Compound & Case & Method & Remark & Result \\
\hline
elementary step CH$_3$CH(CH$_2$)CH$_3$* + * → CH$_3$C(CH$_2$)CH$_3$* + H* on θ-CuAl$_2$(001) with Al termination & - & RPBE//rev-vdW-DF2 & not checked against measurements & reaction energy (each species adsorbed separately) 0.54 eV \\
splitting of Mo(PF$_2$)(PF$_3$)$_3$* into co-products Mo(PF$_3$)$_3$* and PF$_2$* on the (110) face of molybdenum & - & optB88-vdW//rev-vdW-DF2 & this method puts whole depositions too far uphill & reaction energy (each species adsorbed separately) -0.32 eV \\
Si0.5Ge0.5(100), with OH on each dimer's Si and H on its Ge, on alternate sides of the row & reaction OH* + aniline → NHPh* + H2O, supercell area of 1.22 nm² & rev-vdW-DF2//r²SCAN+rVV10 & not checked against measurements; one random arrangement of the alloy & reaction energy (from the separated reactants to the adsorbed products) -0.47 eV; reaction energy (from the separated reactants to the separated products) 0.15 eV; desorption energy of the gaseous product 0.62 eV \\
reaction iPr-dad* → 2 CH3CH(CH3)NCH* on Ni/Si-terminated NiSi(111) & iPr-dad: 1,4-diisopropyl-1,4-diazabutadiene & rev-vdW-DF2 & not checked against measurements; the surface itself rearranges & reaction energy (each species adsorbed separately) -0.04 eV \\
CH$_3$NC(CH$_3$)O* → CH$_3$NC(CH$_2$)O* + H* on Ru(10$\bar{1}$1) & - & r²SCAN+rVV10//rev-vdW-DF2 & not checked against measurements & reaction energy (each species adsorbed separately) -0.32 eV \\
reaction W(N(CH3)2)2* → W(N(CH3)2)* + N(CH3)2* on Si-terminated tetragonal WSi2(112) & - & RPBE//rev-vdW-DF2 & this method puts whole depositions too far uphill & reaction energy (each species adsorbed separately) -0.58 eV \\
amorphous SiO$_2$ with a methylated surface, used as a model of SiOCH, having 2.8 Si-CH$_3$ and 1.4 OH per square nanometer & reaction CoCp(CO)2 → Co(C5H5)(CO)* + CO (CoCp(CO)2 = dicarbonyl(cyclopentadienyl)cobalt), supercell area of 1.45 nm² & HSE06-D3(BJ)//r²SCAN+rVV10 & not checked against measurements; one patch of a glass that a learned potential made; the slab may have a lower form & reaction energy (from the separated reactants to the adsorbed products) 1.04 eV; reaction energy (from the separated reactants to the separated products) 1.33 eV; desorption energy of the gaseous product 0.28 eV \\
cyclo[C(O)CH$_2$CHCHCHCHCHCH]_ad + O_ad → cyclo[C(O)CHCHCHCHCHCHCH]_ad + OH_ad on the (111) surface of Cu & - & optB88-vdW//rev-vdW-DF2 & not checked against measurements & reaction energy (each species adsorbed separately) -0.34 eV \\
the reaction NH3* + O* → NH2* + OH* on N/Ti-terminated TiN(100) & - & r²SCAN+rVV10//rev-vdW-DF2 & not checked against measurements & reaction energy (each species adsorbed separately) 0.14 eV \\
elementary step CH$_3$N* + * → CH$_3$* + N* on NiSi$_2$(111) with Si termination & - & RPBE//rev-vdW-DF2 & not checked against measurements & reaction energy (each species adsorbed separately) -0.26 eV \\
a-WO$_3$ surface (4.1 OH nm⁻²) representing the native oxide of tungsten & reaction O-H* + MoCl5 → O-MoCl4* + HCl at a full inhibitor layer of (dimethylamino)trimethylsilane (bound by SiMe3(NMe2) + H* → SiC3H9* + C2H7N; 2.7 per nm²), less one molecule per cell,, supercell area of 1.46 nm² & rev-vdW-DF2//r²SCAN+rVV10 & not checked against measurements; a product has no bond to the surface, and might desorb; a surface atom is drawn up, over an unknown barrier; may be too low, as electrons probably enter the slab's coarsely sampled conduction band; one patch of a glass that a learned potential made & reaction energy (from the separated reactants to the adsorbed products) -0.54 eV; reaction energy (from the separated reactants to the separated products) -0.22 eV \\
CoCl$_2$* → CoCl* + Cl* on Co(0001) & - & r²SCAN+rVV10//rev-vdW-DF2 & this method puts whole depositions too far uphill & reaction energy (each species adsorbed separately) -0.18 eV \\
step in which adsorbed AlH(CH$_3$)$_2$Cl and adsorbed RuCl(CO)$_3$ react to give adsorbed Ru(CH$_3$)Cl(CO)$_3$ and adsorbed AlH(CH$_3$)Cl on Al-terminated RuAl(100) & - & RPBE//rev-vdW-DF2 & this method puts whole depositions too far uphill & reaction energy (each species adsorbed separately) 0.52 eV \\
I atom transfer from adsorbed SiICH2CHCH2 to the Si-terminated CoSi2(111) surface, leaving SiCH2CHCH2* & - & rev-vdW-DF2 & not checked against measurements & reaction energy (each species adsorbed separately) -0.23 eV \\
the reaction Ir(Me-amd)(CO)2* → Ir(CH3NC(CH3)NCH2)(CO)2* + H* on Ir(111) & Me-amd: N,N'-dimethylacetamidinate & RPBE//rev-vdW-DF2 & this method puts whole depositions too far uphill & reaction energy (each species adsorbed separately) 0.40 eV \\
a-Al$_2$O$_3$ with an OH site density of 7.2 sites/nm² & reaction O-H* + SiMe3(NMe2) → O-SiMe3* + HNMe2 (SiMe3(NMe2) = (dimethylamino)trimethylsilane), supercell area of 1.11 nm² & rev-vdW-DF2//r²SCAN+rVV10 & not checked against measurements; one patch of a glass that a learned potential made; the gaseous product is hardly bound there; the slab has a lower form & reaction energy (from the separated reactants to the adsorbed products) -0.33 eV \\
β-Si3N4(0001) with 6.0 OH and 6.0 NH per nm² & reaction O-H* + Mo(NMe2)4 → O-Mo(NMe2)3* + HNMe2 (Mo(NMe2)4 = tetrakis(dimethylamido)molybdenum), 1.50 nm² cell & HSE06-D3(BJ)//r²SCAN+rVV10 & not checked against measurements; the slab has a lower form & reaction energy (from the separated reactants to the separated products) -1.12 eV \\
decomposition of surface-bound CH$_2$OH to surface-bound CH$_2$ and OH on silicon-terminated Mo$_5$Si$_3$(110) & - & RPBE//rev-vdW-DF2 & not checked against measurements & reaction energy (each species adsorbed separately) -1.38 eV \\
surface reaction Al(CH$_3$)$_3$Cl(ads) + WOCl$_3$(ads) → Al(CH$_3$)$_2$Cl(ads) + WO(CH$_3$)Cl$_3$(ads) on W(110) & - & r²SCAN+rVV10//rev-vdW-DF2 & this method puts whole depositions too far uphill; a bond is so stretched that an adsorbate may be little more than its pieces & reaction energy (each species adsorbed separately) 0.87 eV \\
otherwise H-covered 4H-SiC(0001) with bilayer steps & reaction H2O(g) → OH* + H* (dissociative adsorption; OH goes to the Si atom and H to the C atom) at an atom of a step's edge and the lower terrace's nearest (bare C and bare Si), 2.62 nm² cell & rev-vdW-DF2//r²SCAN+rVV10 & not checked against measurements & reaction energy (from the separated reactants to the product) -4.52 eV \\
decomposition of adsorbed Al(N(CH$_3$)$_2$)F to adsorbed AlF and N(CH$_3$)$_2$ on the Al/Co termination of CoAl(110) & - & rev-vdW-DF2 & this method puts whole depositions too far uphill & reaction energy (each species adsorbed separately) 0.15 eV \\
SiCl$_3$* → SiCl$_2$* + Cl* on the Si-terminated tetragonal MoSi$_2$(112) surface & - & RPBE//rev-vdW-DF2 & not checked against measurements & reaction energy (each species adsorbed separately) -0.12 eV \\
SiH$_2$SiH$_2$* → 2 SiH$_2$* on the Si-terminated IrSi(011) surface (b < a < c) & - & optB88-vdW//rev-vdW-DF2 & not checked against measurements; an adsorbate has partly split; a pose with a barely broken bond is lower & reaction energy (each species adsorbed separately) -0.81 eV \\
the reaction CH2NH* → CH2* + NH* on Ru/Si-terminated CsCl-type RuSi(110) & - & rev-vdW-DF2 & not checked against measurements & reaction energy (each species adsorbed separately) 0.02 eV \\
surface reaction Si$_2$H$_6$_ads + F_ads → SiH$_3$SiH$_2$_ads + HF_ads on Si-terminated Mo$_3$Si(110) & - & optB88-vdW//rev-vdW-DF2 & not checked against measurements; an adsorbate has partly split & reaction energy (each species adsorbed separately) 0.77 eV \\
clean Si(001)-(2×1) capped with a single atomic layer of Ge & reaction Al (second layer) + Ge (top layer) → Al (top layer) + Ge (second layer) (direct exchange between the top two layers; the two bonded atoms swap places directly, with no adatom or vacancy to help), surface supercell of 2.36 nm² & rev-vdW-DF2//r²SCAN+rVV10 & not checked against measurements & reaction energy -0.49 eV; reaction energy (to the product, at the best site found) -0.35 eV \\
bare Si(100)-p(2×2), buckled-dimer reconstruction & reaction MoO2Cl2 → MoO2Cl* + Cl* (dissociative adsorption), surface supercell of 1.18 nm² & r²SCAN+rVV10 & not checked against measurements & reaction energy (from the separated reactants to the product) -3.75 eV \\
reaction cyclo[CH2CH2CHCHCH]* → CpH* + H* on Si-terminated TiSi(210) (axes b < c < a) & - & RPBE//rev-vdW-DF2 & not checked against measurements & reaction energy (each species adsorbed separately) 0.49 eV \\
the reaction SiHOC(CH3)(CHC(CH3)(O))* → acac* + SiH* on Rh(211) & acac: acetylacetonate & r²SCAN+rVV10//rev-vdW-DF2 & not checked against measurements; a bond is so stretched that an adsorbate may be little more than its pieces; the slab's lower magnetic state isn't used & reaction energy (each species adsorbed separately) -0.40 eV \\
elementary step CH$_3$OH* → CH$_3$* + OH* on CoSi(100) with mixed Co/Si termination & - & rev-vdW-DF2 & not checked against measurements & reaction energy (each species adsorbed separately) -1.03 eV \\
fluorinated m-HfO$_2$($\bar{1}$11) with 18.3 F/nm² & etch step *HfF4 + *O + HF(g) + H2O(g) → *HfF4-F + *O-H + H2O(g) (HF splitting its H-F bond over HfF4 and O, with H2O as the proton's relay), Hf site, CN = 7, starting bonds (Å): O 1.96/1.98/2.22, F 2.01/2.05/2.14/2.34, cell 1.31 nm² & HSE06-D3(BJ)//r²SCAN+rVV10 & not checked against measurements; other bonds change too; the surface is metastable, as it has a lower form & reaction energy (from the separated reactants to the separated products) 0.62 eV; reaction energy (from the separated reactants to the separated products, at the best site found) 0.03 eV \\
elementary step AlBrI$_3$* + * → AlBrI$_2$* + I* on Al$_3$Ti(110) with Al termination & - & r²SCAN+rVV10//rev-vdW-DF2 & this method puts whole depositions too far uphill & reaction energy (each species adsorbed separately) -1.06 eV \\